Crystal  System  Theory  Remark  Result
gallium on the arsenic site near the HfO2/GaAs(110) interface  at 5.2 Å into GaAs off interface 1, the GaAs (110) upper face bordering HfO2, with bonds to 4 Ga  r²SCAN  one site in one model; one charge is only metastable; the same calculation in HSE06 missed its lab check  (+1/0) charge transition level above the VBM of GaAs -0.10 eV
P vacancy (V_P) near the heterojunction of pseudomorphic In0.5Ga0.5P with GaAs(001)  3.5 Å from interface 1 on the In0.5Ga0.5P side, at a site with 2 Ga and 2 In nearest neighbours  r²SCAN  one site in one model; one charge is only metastable; includes a wider rearrangement of the stack; the same calculation in HSE06 missed its lab check  (-1/-2) charge transition level above the VBM of GaAs 1.05 eV
O vacancy with 2 added H near the interface of Al2O3 on Ga-terminated GaAs(001)  0.1 Å into the amorphous Al2O3 from interface 1, the upper cation-terminated (001) face of GaAs against Al2O3  HISS  one site in one model; a metastable level in HSE06; includes a wider rearrangement of the stack; the same calculation in HSE06 missed its lab check  (+1/0) charge transition level above the VBM of GaAs 0.23 eV; (-1/-2) charge transition level above the VBM of GaAs 0.80 eV
an As vacancy near the interface of pseudomorphic Al0.25Ga0.75As on GaAs(001)  5.0 Å into the Al0.25Ga0.75As from interface 1, at a site bonded to 1 Al + 3 Ga  HISS  one site in one model; one charge is only metastable; the same calculation in HSE06 missed its lab check  (+2/+1) charge transition level above the VBM of GaAs -0.04 eV